Computed values

Zn2GeSiAs4 (I-4), (001) surface, ending in half a plane of As over ZnGe, from the bulk band edges by r2SCAN meta-GGA -> electron affinity 4.20 eV
alpha-AgSbS2 (C2/c), (101) surface, ending in half a plane of Ag over S, from the bulk band edges by r2SCAN meta-GGA -> electron affinity 3.54 eV
FeSi-type RuSi(111) surface, terminated by a half-occupied layer of Ru, with Si beneath, from the bulk band edges by r2SCAN meta-GGA -> electron affinity 4.61 eV
SrMgSbF(100) surface (P4/nmm), SrMgSbF-terminated, with SrMgSbF beneath, from the bulk band edges by r2SCAN meta-GGA -> electron affinity 2.40 eV
C12H8N4S4Zn (C2/c), (100) surface, ending in S over CH, from the bulk band edges by HSE06 hybrid DFT -> electron affinity 3.31 eV
Ag$_2$Al$_2$Se$_3$S(001) surface (C2), Se-terminated, with Al beneath, from the bulk band edges by HSE06 hybrid DFT -> electron affinity 4.04 eV
Ag$_2$MgSnSe$_4$(103) surface (I$\bar{4}$2m), Ag-terminated, with Se and Mg beneath, from the bulk band edges by r²SCAN+rVV10 -> electron affinity 5.08 eV
AgOCN(001) surface (P2$_1$/m), O-terminated, with C and N beneath, from the bulk band edges by r²SCAN+rVV10 -> electron affinity 4.34 eV
Cd$_2$ZnO$_3$(010) surface (Imm2), Cd-terminated, with O beneath, from the bulk band edges by HSE06 hybrid DFT -> electron affinity 5.14 eV
BaCdSbF(101) surface (P4/nmm), Ba-terminated, with CdF beneath, from the bulk band edges by r²SCAN+rVV10 -> electron affinity 2.18 eV
KCuO$_2$(010) surface (Cmcm), K-terminated, with 2 O beneath, from the bulk band edges by r2SCAN meta-GGA -> electron affinity 1.91 eV
hexagonal Ho(OH)$_3$(11$\bar{2}$0) surface, terminated by 2 H, with O and O beneath, from the bulk band edges by r2SCAN meta-GGA (remark: 4f levels left out) -> electron affinity 1.39 eV
Pb2Cu(OH)4Cl2 (P4mm), (102) surface, ending in Pb over 2 O, from the bulk band edges by HSE06 hybrid DFT -> electron affinity 2.51 eV
Ba$_3$B$_6$O$_{11}$F$_2$(100) surface (P2$_1$), O-terminated, with 2 Ba beneath, from the bulk band edges by r2SCAN meta-GGA -> electron affinity -0.85 eV
Rb2CoF4 (I4/mmm), (114) surface, ending in RbF over half a plane of F and Co, from the bulk band edges by HSE06 hybrid DFT -> electron affinity 0.62 eV
alpha-MnC2O4·2H2O(20-1) surface, 2 H termination above O, from the bulk band edges by r²SCAN+U+rVV10 -> electron affinity 2.52 eV